cuprite Cu₂O (+2.25% uniaxial strain along [111]) was studied in r2SCAN, where its calculated electronic band gap equals 0.76 eV. In the lab, unstrained Cu2O (Pn-3m) shows a band gap of 2.17 eV (0 K, direct).

Sn₂PtS₄Se₂ [C2/m] (-1% biaxial strain in the (100) plane) was studied in r²SCAN+D3(BJ), where its volume per atom equals 22.7 Å³ per atom.

Sc₃Pt₂ [P-3m1] was studied in r2SCAN (remark: without LO-TO splitting), where its highest-frequency Γ mode without LO–TO splitting equals 250 cm^-1.

Zn₆SnO₈ [Fm-3m] was studied in optPBE-vdW, where its formation energy per atom equals -1.50 eV per atom.